[r2SCAN meta-GGA] boron carbide (B4C) (Cm, no. 8), Ag interstitial defect: distance from the Ag atom to its nearest neighbour, B (charge -1) = 2.01 Å